formula; space group; case; method; remark; CQ(⁷⁵As) [MHz]; N↑ − N↓ in the atom's Voronoi cell [electrons]
zincblende gallium monoarsenide; F-43m; B_Ga-Ga_As pair, charge +1, spin 1/2, about Cs symmetry, nucleus: As with 4 Ga at 2.44 to 2.47 Å, 4.04 Å from the atom with the most spin, mean of 2 alike; DD-PBE0 on HSE06 geometries; probably depends on the cell's size; 18.2; 0.067